| Crystal | Space group | Theory | Valence-band separation Ev1 − Ev2 [eV] |
|---|---|---|---|
| AlGeTe | R-3m | r2SCAN+rVV10 | 0.41 |